Crystal; Space group; Case; Theory; Remark; Result
tetragonal CeOsSi₃; I4mm, tetragonal; (100)-oriented surface, thickness t = 8.3 Å; mBEEF; -; near-Fermi-level density of states (DOS, window half-width ≈ 0.2 eV) 0.940 states/eV per atom
rock-salt cadmium oxide; -; Ni_{Cd} center, on 1 of 16 sublattice sites; GGA-PBEsol; -; "near-Fermi-level density of states (DOS, window half-width ≈ 0.4 eV) 0.229 states/eV per atom; spin polarization near the Fermi level -19.98 %; cell spin magnetic moment 2.058 μ_B; maximum atom-resolved spin moment 1.530 μ_B"
Mg₄PdAu₂; -; (0001) surface slab, around 15 Å in thickness, indices relative to the ordered structure's axes, outermost Mg exchanged for Ag; HSE; -; work function Φ 3.89 eV
RbPt2Se3; R-3m; P substituting for Se, 1 in 12; r²SCAN; -; "computed largest energy gap near the Fermi level 0.322 eV; computed gap between the highest occupied and lowest unoccupied levels 0.000 eV"
monoclinic CoPt₃Ni₂; C2/m, monoclinic; -; r²SCAN; -; magnetic moment 0.81 μ_B/atom
monoclinic Hf₂Zr₃BN₄; C2/m, monoclinic; -; GGA-PBEsol; -; volume per atom 12.1 Å³ per atom
Ni5Al2Ge; C2/m; Si substituting for Al, 1 in 8; r²SCAN; -; "lattice constant a 5.232 Å; unit-cell edge length b 5.233 Å; lattice parameter c 7.137 Å; mean dopant–neighbour distance over the 12 closest atoms 2.489 Å; ΔV_atom/V_atom -0.584 %"
Ta₂MoS₅Se; -; V_{Se} (q = 0) center in a sheet, 36 atoms per supercell; HSE; doubtful; work function Φ 5.80 eV